Computed values

Task: estimate the rVV10 result for CdI2-type vanadium(IV) telluride (biaxially strained by -4.5% in the (0001) plane, cell otherwise fixed).
Answer: average DOS within approximately ±0.2 eV of the Fermi level 0.692 states/eV per atom, average v_F 3.042 10⁵ m/s, DOS spin polarization near E_F 5.86 %, maximum local spin moment 0.839 μ_B, strain energy 29.75 meV/atom and avg. in-plane stress (+ = tension) -4.420 GPa